First-principles data

transition-state theory on RPBE//r2SCAN+rVV10 gives the reaction O-SiH3* + MeOH → O-SiH2(OMe)* + H2 (co-reactant's ligand exchange; following O-H* + SiH3(NiPr2) → O-SiH3* + HNiPr2; the grafted Si is bonded to one O of the surface) on (101) face of α-cristobalite (SiO2) bearing 4.9 single silanols (≡Si–OH) per square nanometre (in-plane supercell area of 1.63 nm²) (remark: r2SCAN+rVV10 missed its lab check on barriers; a higher saddle may lie on the way) a decadic logarithm of the unimolecular rate constant (s⁻¹) for reaction of the adsorbed complex at 300 °C of -1.7 and a decadic logarithm of the unimolecular rate constant (s⁻¹) for reaction of the adsorbed complex at 400 °C of 0.0.

transition-state theory on r2SCAN+rVV10 gives the ligand transfer O* + COF2 → O-COF* + F*, which hands F to a top Sn atom (originally bonded to 5 O) on (110)-oriented rutile SnO2 with a bare surface (surface area of 1.29 nm² per cell) (remark: not checked against measurements; a barrierless path may exist; a higher saddle may lie on the way; sensitive to the slab's thickness; the saddle covers only a later part of the step) a common logarithm of the elementary-step rate constant in s⁻¹ at 150 °C, referenced to the adsorbed state of 3.5, a common logarithm of the elementary-step rate constant in s⁻¹ at 250 °C, referenced to the adsorbed state of 5.2 and a common logarithm of the elementary-step rate constant in s⁻¹ at 350 °C, referenced to the adsorbed state of 6.4.

transition-state theory on RPBE//r2SCAN+rVV10 gives the etch step (*Si)2SiI2 → the surface without it + SiI2(g) (SiI2 leaving; once the site has reacted with 1 HI) on Si(111) with a monolayer of H (one on each outermost Si atom) (simulation cell of 1.15 nm²) (remark: r2SCAN+rVV10 missed its lab check on barriers; the products lie above the transition state; the saddle may be that of another motion) a lg(k/s⁻¹) for surmounting the energy barrier at 25 °C of -15.0, a lg(k/s⁻¹) for surmounting the energy barrier at 250 °C of -2.6 and a lg(k/s⁻¹) for surmounting the energy barrier at 600 °C of 4.0.

transition-state theory on HSE06-D3(BJ)//r2SCAN+rVV10 with a ωB97M-V cluster correction predicts that the etch step (*N)SiF3 + HF(g) + H2O(g) → *NH + H2O(g) + SiF4(g) (HF breaking the last Si-N back bond, with H2O as the proton's relay; once the site has reacted with 2 HF; the site also has a dative bond to *NH2) on β-phase Si3N4 (10-10) surface functionalized with NH2 at 4.5 groups/nm² and NH at 4.5 groups/nm² (simulation cell of 1.32 nm²) (remark: r2SCAN+rVV10 missed its lab check on barriers) has a decadic logarithm of the barrier-crossing rate constant in s⁻¹ from the adsorbed state at 25 °C of -7.7, a decadic logarithm of the barrier-crossing rate constant in s⁻¹ from the adsorbed state at 250 °C of 0.9 and a decadic logarithm of the barrier-crossing rate constant in s⁻¹ from the adsorbed state at 600 °C of 5.4.